DFT results

DFT-PBEsol gives ScMoB4 (space group #71) a K_0 of 265 GPa.
DFT-HSE06 gives Si2Se (space group #13) a computed bandgap energy of 0.86 eV.
DFT-r2SCAN gives a neutral N vacancy (V_{N}) in Zr3TaN2 (space group #11) (N-rich regime) a defect formation enthalpy ΔH_f of 3.91 eV.
DFT-r2SCAN gives ZrCoSi (space group #62) (remark: the magnetic order is undecided) a largest atomic magnetic moment of 0.84 Bohr magnetons, a J_s of 0.21 T, a spin polarization ratio at the Fermi energy (absolute value) of 15 % and a min(E_non-FM) − E_FM of 1.5 meV per magnetic atom.
r²SCAN+rVV10 gives CdAsP (space group #33) an elastic shear modulus of 26 GPa and a Young's modulus (Y) of 67 GPa.
DFT-r2SCAN predicts that SrCa3Si4 (space group Pmm2) has a theoretical density of 2.69 g/cm3, an energy above the convex hull of competing phases of 10 meV atom⁻¹, a cohesive energy E_c of 3.93 eV per atom and a N(E_F) of 0.36 per eV per atom.
DFT-HSE06 gives Nb3N2 (space group Immm) a magnetization M of 0.00 μ_B/atom.
DFT-r2SCAN gives Ac2Al3Si (space group #25) a K_0 of 68 GPa.
DFT-HSE06 gives Y2AlVO6 (space group #14) a computed bandgap energy of 2.55 eV.
DFT-PBEsol predicts that the (21-31) surface of Pd7B3 (space group P63mc) has a specific surface energy of 1.81 J m-2.
As measured, CuWO4 (P-1) has a density of 7.79 g/cm³ (distorted wolframite, single crystal, X-ray density, X-ray diffraction). DFT-r2SCAN gives triclinic copper tungstate (space group #2) a theoretical density of 7.74 g/cm3, an energy above the convex hull of competing phases of 4 meV atom⁻¹ and a cohesive energy E_c of 5.67 eV per atom.
RPBE gives the Ag2HgSiSe2S2(100) surface (space group #5) (remark: relaxed again to a volume 8% larger than its try's) a RPBE ΔE_ads(*H) of 0.87 eV.
DFT-r2SCAN gives Y10Pb4C3 (space group I4/mmm) an elastic shear modulus of 52 GPa and a Young's modulus (Y) of 126 GPa.
DFT-r2SCAN predicts that the CaY2O4(001) surface (space group #62) has an ionization potential (IP) of 6.03 eV.
DFT-r2SCAN gives the Sc7As2Te2(010) surface (space group #44) an E_vac − E_F of 3.85 eV.
DD-RSH-CAM with spin-orbit coupling gives olivine-type Mg2GeS4 an offset of the lowest direct gap above the band gap calculated with DD-RSH-CAM of 0.10 eV.